Calculated properties

An Al interstitial (Alᵢ) in c-boron phosphide (charge +3) was studied in DFT-PBEsol (remark: from a small supercell, whose images affect the defect strongly), where its radial distance R of the 4 nearest B atoms from Al equals 2.05 Å, its spring constant along the Al–B axis for each of the 4 nearest B atoms equals 8.7 eV/Å², its radial distance R of the 6 nearest P atoms from Al equals 2.38 Å and its spring constant along the Al–P axis for each of the 6 nearest P atoms equals 6.6 eV/Å².